| Formula | Symmetry | Case | Method | Remark | Result |
|---|---|---|---|---|---|
| CdI2-type PtO<sub>2</sub> | - | atomically thin sheet, 2 layers | vdW-DF-C09 | - | hole mass (harmonic mean over directions) 1.874 m_e |
| Na<sub>6</sub>S<sub>5</sub>O | P31m, #157 | - | r2SCAN | - | hole mass (harmonic mean over directions) 2.903 m_e |
| CaMgGe<sub>4</sub>O<sub>10</sub> | P1, #1 | - | PBEsol | - | hole mass (harmonic mean over directions) 3.900 m_e; energy of mixing from CaGe2O5 and MgGe2O5 in the P-1 structure 16.13 meV/atom |
| ZrSn<sub>3</sub>Se<sub>8</sub> | P-3m1, #164 | atomically thin sheet, 2 layers | r²SCAN+D3(BJ) | - | hole mass (harmonic mean over directions) 0.524 m_e |
| YAl<sub>4</sub>N<sub>5</sub> | Immm, #71 | - | PBE | - | hole mass (harmonic mean over directions) 0.443 m_e |
| KTlTiF<sub>6</sub> | P3m1, #156 | - | PBE | - | hole mass (harmonic mean over directions) 2.019 m_e |
| HfNiSi | F-43m, #216 | - | RPBE | - | hole mass (harmonic mean over directions) 0.682 m_e |
| SrMgSnZrO6 | I-4 | - | PBE | - | hole mass (harmonic mean over directions) 1.379 m_e |
| HfGe5N4O6 | Cm | - | PBE | doubtful | hole mass (harmonic mean over directions) 1.272 m_e |
| Sc<sub>2</sub>AlN<sub>3</sub> | I4/mmm, #139 | - | revTPSS | doubtful: the gap is so narrow that the bands may be inverted | hole mass (harmonic mean over directions) 0.338 m_e |
| CaCdI4 | P2/m | sheet, 2 layers | PBE+D3 | - | hole mass (harmonic mean over directions) 0.772 m_e |
| ordered AlAs<sub>0.25</sub>P<sub>0.75</sub> | P-43m, #215 | - | LDA | - | hole mass (harmonic mean over directions) 0.313 m_e; shear modulus (Hill average) 45.63 GPa; Young's modulus (Hill average) 116.4 GPa; highest zone-centre vibration of the computed cell 430.3 cm⁻¹; energy of mixing from AlP and AlAs in the F-43m structure 4.805 meV/atom; Poisson's ratio (Hill average) 0.276 |
| rhombohedral BiI<sub>3</sub> | - | atomically thin sheet, 2 layers | revTPSS | - | hole mass (harmonic mean over directions) 3.295 m_e |
| Hf4TiSnSi2O16 | P-4m2 | - | LDA | doubtful | hole mass (harmonic mean over directions) 7.468 m_e |
| IrSbS | Pmn21 | - | PW91 | - | hole mass (harmonic mean over directions) 0.452 m_e |
| Bi<sub>2</sub>InSbS<sub>2</sub>Te<sub>4</sub> | Pm, #6 | - | PBE+D3(BJ) | - | hole mass (harmonic mean over directions) 0.207 m_e |
| Cs3KAg4O4 | Imm2 | - | mBJ | - | hole mass (harmonic mean over directions) 1.787 m_e |
| Sb<sub>2</sub>S<sub>3</sub> | Pnma, #62 | atomically thin sheet, 2 layers | PBE+D3(BJ) | - | hole mass (harmonic mean over directions) 0.828 m_e |
| Ba<sub>2</sub>Sr<sub>2</sub>HfZr<sub>3</sub>O<sub>12</sub> | P-1, #2 | - | PBE | doubtful | hole mass (harmonic mean over directions) 2.103 m_e |
| MgScGaO<sub>4</sub> | R3m, #160 | - | revTPSS | doubtful | hole mass (harmonic mean over directions) 1.417 m_e |
| MoSSe | P6<sub>3</sub>mc, #186 | - | r2SCAN | - | hole mass (harmonic mean over directions) 0.762 m_e |
| ordered W<sub>0.5</sub>Mo<sub>0.5</sub>O<sub>3</sub> | Pmn2<sub>1</sub>, #31 | - | r2SCAN | - | hole mass (harmonic mean over directions) 1.786 m_e |
| B<sub>2</sub>CSe | R3m, #160 | - | PBE | - | hole mass (harmonic mean over directions) 0.360 m_e |
| Rb<sub>2</sub>O<sub>6</sub>IBr | R3m, #160 | - | PBEsol | - | hole mass (harmonic mean over directions) 1.319 m_e; shear modulus (Hill average) 14.60 GPa; Young's modulus (Hill average) 35.72 GPa; elastic constant C11 46.23 GPa; elastic constant C12 13.62 GPa; elastic constant C13 12.36 GPa |
| TiSiO<sub>4</sub> | Cmmm, #65 | - | AM05 | - | hole mass (harmonic mean over directions) 1.902 m_e |
| Cs2SnICl5 | I4mm | - | PBE | - | hole mass (harmonic mean over directions) 1.276 m_e |
| ordered Sn<sub>0.75</sub>Si<sub>0.25</sub>O<sub>2</sub> | P2, #3 | - | PBE | doubtful | hole mass (harmonic mean over directions) 2.242 m_e |
| Ti2GeO6 | C2 | - | LAK | doubtful | hole mass (harmonic mean over directions) 2.721 m_e |
| ordered InSe<sub>0.5</sub>S<sub>0.5</sub> | R3m, #160 | atomically thin sheet, 3 layers | PBE+D3(BJ) | doubtful | hole mass (harmonic mean over directions) 2.027 m_e |
| Cu2SO4 | Fddd | sheet, 2 layers | rVV10 | - | hole mass (harmonic mean over directions) 2.191 m_e |
| BaSrZrTiO<sub>6</sub> | F-43m, #216 | - | PBEsol | doubtful | hole mass (harmonic mean over directions) 1.189 m_e |
| YSc<sub>3</sub>AlGaN<sub>6</sub> | C2, #5 | - | r2SCAN | - | hole mass (harmonic mean over directions) 0.502 m_e; energy of mixing from YSc4GaN6 and YAl4GaN6 in the C2 structure 30.08 meV/atom |